Calculated properties

Formula & Case & Method & Remark & Result \\
\hline
m-HfO2 (-111) slab in vacuum (P21/c, 4 cation layers) & bare surfaces & HSE06 on r²SCAN+rVV10 geometries & not checked against measurements & surface energy (mean of both faces) 1.12 J/m²; energy relative to the bulk monoclinic (P21/c) phase 382.2 meV per cation; magnitude of the difference between its faces' vacuum levels 0.00 eV \\
m-ZrO2 (-101) slab in vacuum (P21/c, 8 cation layers) & -3% equibiaxial strain, adsorbate-free & r²SCAN+rVV10 & not checked against measurements & surface energy (mean of both faces, relative to the equally strained crystal) 1.63 J/m²; energy relative to the bulk monoclinic (P21/c) phase without strain 486.9 meV per cation; energy of the equally strained crystal that it was cut from relative to the bulk monoclinic (P21/c) phase without strain 63.6 meV per cation; magnitude of the difference between its faces' vacuum levels 0.00 eV \\
substrate-free Hf0.5Zr0.5O2 film 6 cation layers thick, cut parallel to the (110) plane of the tetragonal P42/nmc crystal & indexed on a 3.6 × 3.6 × 5.2 Å cell, Hf and Zr in alternate planes, in-plane lattice relaxed, with areas as cut, bare & one-shot HSE06 on r²SCAN+rVV10 orbitals and geometries & not checked against measurements & surface energy (mean of both faces) 1.72 J/m²; energy relative to the bulk monoclinic (P21/c) phase 594.8 meV per cation; energy of the crystal that it was cut from relative to the bulk monoclinic (P21/c) phase 125.9 meV per cation \\